Task: estimate the transition-state theory on r2SCAN+rVV10 result for the reaction Ru(acac)2(CO)2 → Ru(acac)(CO)2* + acac* (Ru(acac)2(CO)2 = bis(acetylacetonato)dicarbonylruthenium) on Cu native-oxide surrogate, Cu<sub>2</sub>O(100) with 5.6 bridging OH per square nanometer (1.43 nm² surface unit cell, gas-phase pressure of 10 Pa) (remark: this method missed its lab check on sticking probabilities; a lower path may exist; with estimated vibrations).
Answer: log10(ν / s⁻¹) of the reaction out of the adsorbed state at 250 °C 11.9 and base-10 logarithm of the unimolecular rate constant from the adsorbed state in s⁻¹ at 250 °C 0.6

Q: What does transition-state theory on r2SCAN+rVV10 give for the reaction aniline → NHPh* + H* (by N-H scission, with the H going to the surface's O) on Ru(0001) with O adatoms occupying 25% of the hcp hollow sites in a (2×2) array (1.01 nm² surface unit cell, gas-phase pressure of 10 Pa) (remark: this method missed its lab check on sticking probabilities; the saddle may be that of another motion; with estimated vibrations)?
A: The log10(ν / s⁻¹) of the reaction out of the adsorbed state at 250 °C is 12.6 and the base-10 logarithm of the unimolecular rate constant from the adsorbed state in s⁻¹ at 250 °C is 4.6.

Q: What does transition-state theory on r2SCAN+rVV10 give for the reaction O-H* + RuCpEt(CO)2 → O-Ru(C5H5)(CO)2* + C2H6 (RuCpEt(CO)2 = dicarbonyl(cyclopentadienyl)(ethyl)ruthenium) at a full inhibitor layer of bis(dimethylamino)dimethylsilane (bound by SiMe2(NMe2)2 + H* → SiC4H12N* + C2H7N; 0.7 per nm²) on model SiOCH: methylated a-SiO<sub>2</sub>, 2.8 Si-CH<sub>3</sub> nm⁻², 1.4 OH nm⁻² (1.45 nm² surface unit cell, gas-phase pressure of 10 Pa) (remark: not checked against measurements; an unconfirmed saddle; one patch of a glass that a learned potential made; the slab may have a lower form; with estimated vibrations)?
A: The log10(ν / s⁻¹) of the reaction out of the adsorbed state at 250 °C is 12.7 and the base-10 logarithm of the unimolecular rate constant from the adsorbed state in s⁻¹ at 250 °C is -8.7.

Task: estimate the transition-state theory on r2SCAN+rVV10 result for the reaction Ru(C6H6)(chd) → Ru(C6H6)* + chd (Ru(C6H6)(chd) = (benzene)(1,3-cyclohexadiene)ruthenium) on amorphous HfO<sub>2</sub> surface with an OH density of 6.7 nm⁻² (1.19 nm² surface unit cell, gas-phase pressure of 10 Pa) (remark: this method missed its lab check on sticking probabilities; a higher saddle may lie on the way; a lower path may exist; a structure isn't fully relaxed; crowded by its periodic images; one patch of a glass that a learned potential made; the saddle covers only part of the step; the saddle may be that of another motion; with estimated vibrations).
Answer: log10(ν / s⁻¹) of the reaction out of the adsorbed state at 250 °C 11.5 and base-10 logarithm of the unimolecular rate constant from the adsorbed state in s⁻¹ at 250 °C -15.7

Task: estimate the transition-state theory on r2SCAN+rVV10 result for the reaction SiMe3(NMe2) → SiMe3* + NMe2* (SiMe3(NMe2) = (dimethylamino)trimethylsilane) on bare CoSi<sub>2</sub>(111) with the surface stacking sequence Si/Co/Si (1.10 nm² surface unit cell, gas-phase pressure of 10 Pa) (remark: this method missed its lab check on sticking probabilities; with estimated vibrations).
Answer: log10(ν / s⁻¹) of the reaction out of the adsorbed state at 250 °C 14.9 and base-10 logarithm of the unimolecular rate constant from the adsorbed state in s⁻¹ at 250 °C 3.3

Task: estimate the transition-state theory on r2SCAN+rVV10 result for the reaction O-H* + AsH3 → O-AsH2* + H2 on amorphous Si<sub>2</sub>N<sub>2</sub>O functionalized with NH<sub>2</sub> at 1.7/nm², OH at 3.4/nm² and NH at 3.4/nm² (1.18 nm² surface unit cell, gas-phase pressure of 10 Pa) (remark: this method missed its lab check on sticking probabilities; its edge-sharing tetrahedra may be unusually reactive; one patch of a glass that a learned potential made; the slab has a lower form; with estimated vibrations).
Answer: log10(ν / s⁻¹) of the reaction out of the adsorbed state at 250 °C 11.4 and base-10 logarithm of the unimolecular rate constant from the adsorbed state in s⁻¹ at 250 °C -12.3

Task: estimate the transition-state theory on r2SCAN+rVV10 result for the reaction O-H* + Ti(NMe2)4 → O-Ti(NMe2)3* + HNMe2 (Ti(NMe2)4 = tetrakis(dimethylamido)titanium) at a full inhibitor layer of butanethiol (bound by BuSH + OH* → C4H9S* + H2O; 2.7 per nm²) on amorphous TiO<sub>2</sub> surface with an OH density of 4.1 nm⁻² (1.46 nm² surface unit cell, gas-phase pressure of 10 Pa) (remark: not checked against measurements; a lower path may exist; a surface atom is drawn up, over an unknown barrier; from a constrained structure, not a true saddle; one patch of a glass that a learned potential made; the top may be a constrained point on the way into the layer; with estimated vibrations).
Answer: log10(ν / s⁻¹) of the reaction out of the adsorbed state at 250 °C 13.1 and base-10 logarithm of the unimolecular rate constant from the adsorbed state in s⁻¹ at 250 °C 2.4

Q: What does transition-state theory on r2SCAN+rVV10 give for the reaction RuO4 → RuO4* (in which the surface's Si-N bond parts) at a full inhibitor layer of benzenethiol (bound by PhSH + NH2* → C6H5S* + NH3; 3.4 per nm²), less one molecule per cell, on a-Si<sub>3</sub>N<sub>4</sub> with 4.3 NH<sub>2</sub>/nm² and 4.3 NH/nm² (1.16 nm² surface unit cell, gas-phase pressure of 10 Pa) (remark: not checked against measurements; a higher saddle may lie on the way; from a constrained structure, not a true saddle; its edge-sharing tetrahedra may be unusually reactive; one patch of a glass that a learned potential made; the slab has a lower form; with estimated vibrations)?
A: The log10(ν / s⁻¹) of the reaction out of the adsorbed state at 250 °C is 12.3 and the base-10 logarithm of the unimolecular rate constant from the adsorbed state in s⁻¹ at 250 °C is -13.5.

Task: estimate the transition-state theory on r2SCAN+rVV10 result for the reaction Mo(CO)5* + H2 → MoH(CO)5* + H* (with that H on an atom that held the fragment) on TiN(111), with a full layer of O in the places of the next N, and H on one O in three, carrying the product of Mo(CO)6 → Mo(CO)5* + CO (0.93 nm² surface unit cell, gas-phase pressure of 10 Pa) (remark: not checked against measurements; the precursor's own reaction is doubtful; the saddle may be that of another motion; with estimated vibrations).
Answer: log10(ν / s⁻¹) of the reaction out of the adsorbed state at 250 °C 14.2 and base-10 logarithm of the unimolecular rate constant from the adsorbed state in s⁻¹ at 250 °C 5.7

Task: estimate the transition-state theory on r2SCAN+rVV10 result for the reaction Hf(NMe2)4 → Hf(NMe2)3* + NMe2* (Hf(NMe2)4 = tetrakis(dimethylamido)hafnium) at a full inhibitor layer of benzenethiol (bound by PhSH → C6H5* + S* + ½ H2; 2.0 per nm²) on bare (110) face of tungsten (1.48 nm² surface unit cell, gas-phase pressure of 10 Pa) (remark: not checked against measurements; the inhibitors move aside, over an unknown barrier; with estimated vibrations).
Answer: log10(ν / s⁻¹) of the reaction out of the adsorbed state at 250 °C 8.2 and base-10 logarithm of the unimolecular rate constant from the adsorbed state in s⁻¹ at 250 °C -3.3

Q: What does transition-state theory on r2SCAN+rVV10 give for the reaction [C5H7O2]* + Ru(EtCp)2 → EtCp* + [C5H7O2]Ru(EtCp)* (Ru(EtCp)2 = bis(ethylcyclopentadienyl)ruthenium) at a full inhibitor layer of acetylacetone (enol) (bound by Hacac + OH* → C5H7O2* + H2O; 2.8 per nm²) on Co native oxide surface model: wurtzite CoO(0001), 5.7 OH/nm², all bridging (1.40 nm² surface unit cell, gas-phase pressure of 10 Pa) (remark: not checked against measurements; a structure isn't fully relaxed; from a constrained structure, not a true saddle; with estimated vibrations)?
A: The log10(ν / s⁻¹) of the reaction out of the adsorbed state at 250 °C is 13.3 and the base-10 logarithm of the unimolecular rate constant from the adsorbed state in s⁻¹ at 250 °C is -49.4.

Q: What does transition-state theory on r2SCAN+rVV10 give for the reaction O-H* + Mo(MeCp)(CO)2(NO) → O-Mo(CO)2(NO)* + MeCpH (Mo(MeCp)(CO)2(NO) = dicarbonyl(methylcyclopentadienyl)(nitrosyl)molybdenum) at a full inhibitor layer of acetic acid (bound by AcOH + OH* → C2H3O2* + H2O; 5.4 per nm²), less one molecule per cell, on amorphous Al<sub>2</sub>O<sub>3</sub> surface with an OH density of 7.2 nm⁻² (1.11 nm² surface unit cell, gas-phase pressure of 10 Pa) (remark: not checked against measurements; a higher saddle may lie on the way; an unconfirmed saddle; one patch of a glass that a learned potential made; the reference layer relaxed to a lower form; the slab has a lower form; with estimated vibrations)?
A: The log10(ν / s⁻¹) of the reaction out of the adsorbed state at 250 °C is 11.7 and the base-10 logarithm of the unimolecular rate constant from the adsorbed state in s⁻¹ at 250 °C is -14.5.

Q: What does transition-state theory on r2SCAN+rVV10 give for the reaction [C6H12BO2]* + MoCl5 → Cl* + [C6H12BO2]MoCl4* at a full inhibitor layer of pinacolborane (bound by HBpin → BC6H12O2* + ½ H2; 2.6 per nm²) on bare (110) face of molybdenum (1.54 nm² surface unit cell, gas-phase pressure of 10 Pa) (remark: not checked against measurements; each molecule is taken to wait as the bound ion; from a constrained structure, not a true saddle; the adsorbed precursor is ionized, so this holds only at about one per cell; with estimated vibrations)?
A: The log10(ν / s⁻¹) of the reaction out of the adsorbed state at 400 °C is 12.0 and the base-10 logarithm of the unimolecular rate constant from the adsorbed state in s⁻¹ at 400 °C is -14.5.

Task: estimate the transition-state theory on r2SCAN+rVV10 result for the reaction [C5H7O2]* + Ta(NMe2)5 → NMe2* + [C5H7O2]Ta(NMe2)4* (Ta(NMe2)5 = pentakis(dimethylamido)tantalum) at a full inhibitor layer of acetylacetone (enol) (bound by Hacac → C5H7O2* + ½ H2; 2.7 per nm²), less one molecule per cell, on bare (111) face of copper (1.48 nm² surface unit cell, gas-phase pressure of 10 Pa) (remark: not checked against measurements; from a constrained structure, not a true saddle; with estimated vibrations).
Answer: log10(ν / s⁻¹) of the reaction out of the adsorbed state at 250 °C 14.1 and base-10 logarithm of the unimolecular rate constant from the adsorbed state in s⁻¹ at 250 °C 6.1

Task: estimate the transition-state theory on r2SCAN+rVV10 result for the reaction O-[C4H12NSi]* + Zr(NMe2)4 → O-Zr(NMe2)3* + [C4H12NSi]NMe2* (Zr(NMe2)4 = tetrakis(dimethylamido)zirconium) at a full inhibitor layer of bis(dimethylamino)dimethylsilane (bound by SiMe2(NMe2)2 + H* → SiC4H12N* + C2H7N; 2.3 per nm²), less one molecule per cell, on hydroxylated (-111) surface of monoclinic ZrO<sub>2</sub>, with 4.5 bridging OH groups per nm² (1.33 nm² surface unit cell, gas-phase pressure of 10 Pa) (remark: not checked against measurements; an unconfirmed saddle; with estimated vibrations).
Answer: log10(ν / s⁻¹) of the reaction out of the adsorbed state at 250 °C 13.1 and base-10 logarithm of the unimolecular rate constant from the adsorbed state in s⁻¹ at 250 °C -25.7

Q: What does transition-state theory on r2SCAN+rVV10 give for the reaction Si-H* + Hf(NMe2)4 → Si-Hf(NMe2)3* + HNMe2 (Hf(NMe2)4 = tetrakis(dimethylamido)hafnium) at a full inhibitor layer of butylphosphonic acid (bound by BuPO3H2 + H* → PC4H10O3* + H2; 5.1 per nm²) on H-passivated Si(100)-2×1 with each dimer atom bonded to one H (1.18 nm² surface unit cell, gas-phase pressure of 10 Pa) (remark: not checked against measurements; a surface atom is drawn up, over an unknown barrier; from a constrained structure, not a true saddle; its electronic state is in doubt; other bonds change too; with estimated vibrations)?
A: The log10(ν / s⁻¹) of the reaction out of the adsorbed state at 250 °C is 9.9 and the base-10 logarithm of the unimolecular rate constant from the adsorbed state in s⁻¹ at 250 °C is -52.8.